Calculated properties

Calculations on Ta2WVS8 in P-6m2 with rVV10 (remark: doubtful) yield a density of electronic states g(E) within roughly 0.4 eV on either side of the Fermi level of 0.437 states/eV per atom. Calculations on Na substituting for Ca in Ca2Nb2O7 in C2/m (1 in 6) with optB88-vdW yield a total spin moment per cell of 0.999 μB and a highest spin magnetic moment among all atomic sites of 0.109 μB. With PET-OMat-S (machine-learned potential), we obtain for Fe4 Ge2 Y1(100) in P42/mnm (3.6 Å film) a surface energy γ of 1.74 J m⁻². Calculations on a (11-20) film of SrGeF (about 8 Å thick (on the ordered crystal's own axes), with Sn for the outermost Ge) with HSE06 yield an E_vac − E_CBM of 3.12 eV. Calculations on the neutral point defect Li_i in B4 Ga1 P5 in R3m (30-atom cell, from the pure elements) with LDA (remark: doubtful: it includes the strain energy of another functional's geometry) yield a formation energy E_f of 0.95 eV. Calculations on Ag2 Ge1 Te3(010) in Cmc21 (7.6 Å film) with r2SCAN+D3(BJ)-ATM yield an E_vac − E_CBM of 4.33 eV. Calculations on Ti8C3N2 in C2/m with r2SCAN+rVV10 yield a density of electronic states g(E) within roughly 0.4 eV on either side of the Fermi level of 0.460 states/eV per atom. Calculations on the point defect Te_Cl in Cl6 Cs2 Na1 V1 in Fm-3m (16.7% Te) with HSE03 yield a density of electronic states g(E) within roughly 0.4 eV on either side of the Fermi level of 0.014 states/eV per atom, a total spin moment per cell of 1 μB and a highest spin magnetic moment among all atomic sites of 1.889 μB. Calculations on Ga2 Y1 Zn4(110) in Cmmm (7.7 Å film) with LDA yield a density of electronic states g(E) within roughly 0.2 eV on either side of the Fermi level of 0.354 states/eV per atom. With PBEsol, we obtain for Cu3 Sb1 Se3 Te1 in Cm a ρ_calc of 6.006 g/cm^3, a mean nearest-neighbor separation of 2.427 angstrom, an a of 8.104 angstrom, a b-axis lattice constant of 8.113 angstrom, a unit-cell parameter c of 6.980 angstrom and a lattice angle β of the conventional cell of 125.4 degrees. With HSE06, we obtain for Al4 La1 Sc5(101) in P4/mmm (13.2 Å film) a calculated band gap of 0.00 eV. With SevenNet-0 (machine-learned potential), we obtain for the (110) surface of MnBiO4 in I41/amd (10.2 Å film) a surface energy γ of 0.34 J m⁻². With MACE-MPA-0 (machine-learned potential), we obtain for a neutral Sb-on-Al antisite (next to 4 Sb) in Ga2Al4AsSb5 in C2 (36-atom cell, from the pure elements) a formation energy E_f of 1.11 eV. Calculations on a (100)-oriented film of Ag2 La1 Zn2 (about 8 Å thick (on the ordered crystal's own axes), with Cu for the outermost Ag) with PBEsol yield a mean nearest-neighbor separation of 2.620 angstrom, a thickness t measured between outermost atomic centres of 6.379 angstrom and a d_NN between a substituted site and the rest of the film of 2.435 angstrom. Calculations on Co1 Ga2 Ru1(110) in Fm-3m (6.2 Å film) with PBEsol (remark: doubtful) yield a total magnetic moment per atom of 0.17 μ_B/atom. With HSE06, we obtain for Fe1 Mn7 Ni2 Pd6 in C2 (remark: not the ground state; doubtful: it includes the strain energy of another functional's geometry) a formation energy referenced to the I4/mmm phases of Mn4Pd3Ni and Fe4Pd3Ni of 15.64 meV/atom. With r²SCAN, we obtain for Zr2Ta2WC5 in C2/m a density of electronic states g(E) within roughly 0.2 eV on either side of the Fermi level of 0.321 states/eV per atom. Calculations on the (101) surface of CaCu4Zn2 in I4/mmm (7.8 Å film) with HSE12s yield a density of electronic states g(E) within roughly 0.2 eV on either side of the Fermi level of 0.395 states/eV per atom. Calculations on a two-dimensional (2D) nanosheet of Br1 Cl1 O2 Sc2 in Pmm2 (3 layers) with HISS (remark: doubtful) yield an E_vac − E_VBM of 8.69 eV. Calculations on the point defect W_Zr (site 3 of 3) in Hf1 P6 Zr5 in C2/m (1 in 15) with HSE06 yield a density of electronic states g(E) within roughly 0.4 eV on either side of the Fermi level of 0.419 states/eV per atom. Calculations on Ag3 Al2 Zn3 in C2/m with MGGAC yield a density of electronic states g(E) within roughly 0.4 eV on either side of the Fermi level of 0.238 states/eV per atom. Calculations on the (100) surface of LiEuO2 in Pnma (11.3 Å film) with PBEsol yield a surface energy γ of 1.18 J m⁻². Calculations on the (11-20) surface plane of strontium titanate (SrTiO3) in R-3 (8.0 Å film) with PBEsol yield a calculated band gap of 3.50 eV. In experiments on bulk SrTiO3 (perovskite, Pm-3m), the band gap is 3.25 eV (indirect). With HSE12, we obtain for the (010) surface of Cu2TeSe3 in Cc (11.4 Å film) a calculated E_g (direct) of 1.387 eV.